DFT results

compound  case  functional  computed minimum direct band gap [eV]
I-AuBr  ε_biax = +2% in the (110) plane  GW (G₀W₀@PBE)  2.494
double perovskite Cs2F6InNa  -  PBE0  8.650